1. Si hopping along Si²⁺-O-C(for Si³⁺) at a Si(110)/SiO2 interface, model D (across 12: Si-O-Si 134°) at -1.8% strain: PET-MAD (a learned potential) E_f (relative to the atom in c-Si) 3.03 eV, ΔE of the hop -1.14 eV
2. Σ3 twist (110) grain boundary in Cu, second form, with its roomy atom taken out, in a 2-fold cell: PET-MAD (a learned potential, grain ang: 16, relaxed ang: 12) segregation energy per defect -0.211 eV, grain boundary energy 1.05 J m-2, GB excess volume 0.279 Å
3. Sb migration along the Si⁰-Si¹⁺-O path at the Si(111)/SiO2 interface (model A, entry 40: Si-Si bond length 2.33 Å, Si-O-Si bond angle 140°) under +4.2% strain: PET-MAD (a learned potential) ΔE of the hop 0.694 eV, migration energy 1.15 eV
4. Mo Σ5(310) GB (C_i at site 1, C_i at site 2, O_Mo at the expanded site): PET-MAD (a learned potential) segregation energy per defect -1.51 eV, GB excess volume 1.63 Å
5. P_Si at the a-Ti0.50Si0.50/Si contact (sample 7, plane 2, site 1, neighbours: 1 Ti, 4 Si): PET-MAD (a learned potential, unrelaxed) bulk-to-site segregation energy -0.0433 eV
6. Ru(21-30) GB with C_i at site 3: PET-MAD (a learned potential) segregation energy per defect -0.957 eV, GB excess volume 0.403 Å
7. Σ13(320) molybdenum grain boundary decorated with carbon interstitially in voids 1 and 3 and substitutionally at the compressed site: PET-MAD (a learned potential) segregation energy per defect -0.919 eV, grain boundary energy 0.453 J m-2, GB excess volume 0.486 Å
8. carbon moving between two NH-substituted O sites by way of Ge in place of Si⁴⁺ at the -3.0%-strained interface between Si(001) and SiO2 (model A, Si–O–Si angles of 126° and 162° around site 4): HSE06 ΔE of the hop 1.65 eV, migration energy 3.64 eV
9. Sb_Si at the a-Ti0.62Si0.38/Si contact (sample 2, plane 1, site 3, neighbours: 4 Ti, 3 Si): r2SCAN added volume ΔV from the dopant 8.04 Å^3, energy left over after taking out the dopant atom 0.00040 eV, magnitude of the residual volume change after removing the dopant 0.067 Å^3
10. interstitial Sb in the amorphous film of an a-Zr0.50Si0.50/Si contact (site 2, 4 Zr and 5 Si neighbors, sample 2): a tunnelling model on HSE06+SOC log₁₀ of the contact resistance-area product in Ω·cm² -8.90
11. atom of boron moving across linkage 21 (Si²⁺-O-Si⁴⁺, bond angle of 150 degrees) at the -1.2%-strained model B interface between Si(001) and SiO2: PET-MAD (a learned potential) ΔE of the hop 0.0177 eV, migration energy 1.12 eV
12. O migration along the O-Si⁴⁺-O path in a-SiO2 (model A, site 3, Si-O-Si angles 119° and 126°): PET-MAD (a learned potential) E_f (relative to the atom in c-Si) 4.37 eV, migration energy 1.45 eV
13. second configuration of the Σ9(114) grain boundary in molybdenum: LDA (SIESTA, on a learned potential's structure, single-ζ) grain boundary specific resistivity 0.9068 fΩ m²
14. Si hopping along Si⁰-Si¹⁺-O at a Si(110)/SiO2 interface, model D (entry 50: Si-Si 2.33 Å, Si-O-Si 149°): PET-MAD (a learned potential) ΔE of the hop -2.54 eV, migration energy 0.00232 eV
15. Al migration along the Si⁰–Si²⁺–O path at the Si(001)/SiO2 interface (model B, entry 27, Si–Si bond length 2.36 Å, Si–O–Si bond angle 143°): PET-MAD (a learned potential) ΔE of the hop -1.12 eV, migration energy 0.0280 eV
16. B for Si in plane 4 (site 1, with 2 Ge and 2 Si as neighbours) at a contact of amorphous Ti0.50(Si,Ge)0.50 on Si0.5Ge0.5, sample 1: a tunnelling model on r2SCAN (VASP, relaxed) log₁₀ of the contact resistance-area product in Ω·cm² -9.39
17. substitutional gallium impurity at the Si0.5Ge0.5/amorphous Ti0.33(Si,Ge)0.67 junction (sample 3, atomic plane 1, germanium site 3, adjacent to 2 titanium, 1 germanium and 2 silicon atoms): r2SCAN (VASP, relaxed) bulk-to-site segregation energy -0.46 eV, change in electron Schottky barrier height 0.291 eV, added volume ΔV from the dopant 0.323 Å^3
18. germanium jump along Si(IV)-N-Si(IV) in amorphous SiO2 model G (across bridge 21, a 130° Si-O-Si bridge with O replaced by N): r2SCAN (VASP, on a learned potential's structure) E_f (relative to the atom in c-Si) 3.49 eV, migration energy 0 eV
19. Mo Σ3(112) GB with C (site 1) and S (site 3) interstitials in a 2× supercell: PET-MAD (a learned potential) segregation energy per defect -0.338 eV, grain boundary energy 0.14 J m-2, GB excess volume 0.804 Å
20. Σ13(510) GB in Cu with C_i (site 1) + O_Cu (roomy site) + vacancy (tight site): r2SCAN segregation energy per defect -0.82 eV, GB excess volume 1.05 Å, grain boundary specific resistivity 0.4851 fΩ m²
21. O-covered Ag–Rh–Ag(111) surface under a strain of +1%: PET-MAD (a learned potential) ΔE_ads(O, θ = 1/4 ML) -1.37 eV, adsorption energy of oxygen on increasing the coverage from 1/4 to 1/2 ML -0.386 eV, incremental adsorption energy of O from 1/2 to 1 ML coverage 0.7 eV, frequency of the oxygen vibration normal to the surface at 1/4 ML coverage 386 cm⁻¹
22. P migrating along the Si³⁺–O–Si³⁺ bridge at the Si(001)/SiO2 interface (model B, site 6, ∠Si–O–Si = 137°): HSE06 (VASP, on a learned potential's structure) ΔE of the hop -0.0137 eV, migration energy 0.227 eV
23. Sn-doped a-Ti0.50(Si,Ge)0.50/Si0.5Ge0.5 contact (wide-cell sample 2, dopant on Ge site 8 in plane 5, with 1 Ge and 3 Si neighbors): a tunnelling model on HSE06+SOC log₁₀ of the contact resistance-area product in Ω·cm² -8.56
24. a Σ17(410) grain boundary in Cu with S for its tight atom: PET-MAD (a learned potential) segregation energy per defect -0.749 eV, GB excess volume 0.775 Å
25. P-doped a-Ti0.50(Si,Ge)0.50/Si0.5Ge0.5 contact sample 7 (dopant on Si site 1, plane 3, coordination: 3 Ge + 1 Si): r2SCAN (VASP, relaxed) bulk-to-site segregation energy -0.551 eV, change in electron Schottky barrier height -0.866 eV, added volume ΔV from the dopant -0.101 Å^3
26. O* on strained Ta(110) (ε = +2%): PET-MAD (a learned potential) ΔE_ads(O, θ = 1/4 ML) -6.49 eV, adsorption energy of oxygen on increasing the coverage from 1/4 to 1/2 ML -6.00 eV, incremental adsorption energy of O from 1/2 to 1 ML coverage -5.08 eV, frequency of the oxygen vibration normal to the surface at 1/4 ML coverage 504 cm⁻¹
27. C for Ge in the film (site 17, with 5 Ti, 1 Ge and 3 Si as neighbours) at a contact of amorphous Ti0.50(Si,Ge)0.50 on Si0.5Ge0.5, wide sample 3: a tunnelling model on HSE06+SOC log₁₀ of the contact resistance-area product in Ω·cm² -8.79
28. Sn for Si in plane 2 (site 1, with 4 Si as neighbours) at a contact of amorphous Ti0.50Si0.50 on Si, sample 14: PET-MAD (a learned potential, unrelaxed) bulk-to-site segregation energy 0.138 eV
29. a-Ti0.50Si0.50/Si interface model 22 with Ga_Si in plane 2 (site 3, 4 Si in the first shell): r2SCAN added volume ΔV from the dopant 1.84 Å^3, energy left over after taking out the dopant atom 0.00078 eV, magnitude of the residual volume change after removing the dopant 0.28 Å^3
30. As migration along the O-Si⁴⁺-O path at a rough Si(001)/SiO2 interface (around site 27, Si-O-Si angles 156° and 132°): PET-MAD (a learned potential) E_f (relative to the atom in c-Si) 4.02 eV, migration energy 1.31 eV
31. Ru (10-15) GB with O segregated to interstice 2, S to the expanded substitutional site and C to the compressed substitutional site: PET-MAD (a learned potential) segregation energy per defect -0.797 eV, grain boundary energy 0.52 J m-2, GB excess volume 1.04 Å
32. O_ads on Ru(0001) covered with one monolayer of Zn: r2SCAN (VASP) ΔE_ads(O, θ = 1/4 ML) -2.03 eV, adsorption energy of oxygen on increasing the coverage from 1/4 to 1/2 ML -1.56 eV, incremental adsorption energy of O from 1/2 to 1 ML coverage 0.445 eV, adsorption-induced work-function shift ΔΦ at θ = 1/4 ML 0.72 eV, frequency of the oxygen vibration normal to the surface at 1/4 ML coverage 417 cm⁻¹